DFT results

| Crystal | Symmetry | Functional | Result | experiment |
|---|---|---|---|---|
| TaMn2Co3Sb3 (tantalum manganese cobalt antimonide) | Imm2, #44 | DFT-r2SCAN | density 9.05 g/cm³; energy above competing phases 7 meV/atom; cohesive energy 4.23 eV/atom; states at Fermi level 0.32 per eV per atom | - |
| AlBeZnAgTe4 | Pc, #7 | r2SCAN+rVV10 | density 5.42 g/cm³; energy above competing phases 18 meV/atom; cohesive energy 3.24 eV/atom | - |
| Mo13C10 (molybdenum carbide) | Immm, #71 | DFT-r2SCAN | density 8.89 g/cm³; energy above competing phases 129 meV/atom; cohesive energy 6.50 eV/atom; states at Fermi level 0.33 per eV per atom | - |
| AuGaTe2 | P-4m2 | r2SCAN+rVV10 | density 7.30 g/cm³; energy above competing phases 60 meV/atom; cohesive energy 3.16 eV/atom; states at Fermi level 0.04 per eV per atom | - |
| Ca4Ag4Bi4Ge4O3H3Se14Cl | P-1, #2 | r2SCAN+rVV10 | density 6.02 g/cm³; energy above competing phases 69 meV/atom; cohesive energy 3.69 eV/atom | - |
| intermetallic TaNi2Ru | Cmcm, #63 | DFT-PBEsol | density 13.05 g/cm³; energy above competing phases -9 meV/atom; states at Fermi level 0.84 per eV per atom | - |
| lithium telluride | Pnma, #62 | r2SCAN+rVV10 | density 3.70 g/cm³; energy above competing phases 43 meV/atom; cohesive energy 3.05 eV/atom | Li2Te (Fm-3m): cohesive energy 2.97 eV per atom (heats of formation); Li2Te (fluorite, Fm-3m): density 3.39 g/cm³ (X-ray) |
| GeSi8C9 | P3m1 | HSE06+D3 | density 3.66 g/cm³ | - |
| Sr5LaV2O7N3 | P21 | DFT-r2SCAN | density 4.83 g/cm³; energy above competing phases 105 meV/atom; cohesive energy 5.65 eV/atom | - |
| KScF4 | Cmcm | DFT-r2SCAN | density 2.64 g/cm³; cohesive energy 5.28 eV/atom | - |
| Ni2ZnGe3 (nickel zinc germanide) | R-3m, #166 | DFT-r2SCAN | density 7.49 g/cm³; energy above competing phases 26 meV/atom; cohesive energy 3.90 eV/atom; states at Fermi level 0.32 per eV per atom | - |
| La16O25 | P1, #1 | DFT-r2SCAN | density 5.88 g/cm³; energy above competing phases 20 meV/atom; cohesive energy 6.85 eV/atom | - |
| intermetallic Ti3Pt | Pm-3n, #223 | DFT-r2SCAN | density 8.82 g/cm³; energy above competing phases -117 meV/atom; cohesive energy 5.63 eV/atom; states at Fermi level 0.71 per eV per atom | - |
| BiSbS4 | Cmc2_1, #36 | vdW-DF-cx | density 5.43 g/cm³; energy above competing phases 11 meV/atom | - |
| Ti2CuAuSi2 | Immm | DFT-r2SCAN | density 7.67 g/cm³; energy above competing phases 54 meV/atom; cohesive energy 4.82 eV/atom; states at Fermi level 0.35 per eV per atom | - |
| TlBa2AlS4 | Pnma | r2SCAN+rVV10 | density 4.81 g/cm³; energy above competing phases 13 meV/atom; cohesive energy 4.63 eV/atom | - |
| Ga2ZrSe4 | P-6m2 | DFT-HSE06 | density 4.83 g/cm³; energy above competing phases 144 meV/atom | - |
| AuInO2 | R-3m | r2SCAN+rVV10 | density 9.80 g/cm³; cohesive energy 4.24 eV/atom | - |
| MgCuAs (magnesium copper arsenide) | F-43m, #216 | DFT-r2SCAN | density 5.35 g/cm³; energy above competing phases 52 meV/atom; cohesive energy 3.22 eV/atom; states at Fermi level 0.02 per eV per atom | - |
| intermetallic Y2Pt5Ga4 | P-3m1, #164 | DFT-r2SCAN | density 11.70 g/cm³; energy above competing phases 48 meV/atom; cohesive energy 5.35 eV/atom; states at Fermi level 0.42 per eV per atom | - |
| germanium oxide | C2/c, #15 | DFT-r2SCAN | density 4.32 g/cm³; energy above competing phases 62 meV/atom; cohesive energy 4.94 eV/atom | GeO2 (amorphous): density 3.64 g/cm³; GeO2 (tetragonal, P42/mnm): cohesive energy 4.9919 eV per atom (0 K) |
| potassium tetrabromogallate | R3c, #161 | r2SCAN+rVV10 | density 3.58 g/cm³; energy above competing phases -84 meV/atom; cohesive energy 3.00 eV/atom | - |
| Ti15AlGdGe15O48 | R3, #146 | r2SCAN+U+rVV10 | density 4.28 g/cm³; energy above competing phases 133 meV/atom | - |
| Zr2Se3S3 | Pm, #6 | DFT-r2SCAN | density 4.57 g/cm³; cohesive energy 4.79 eV/atom | - |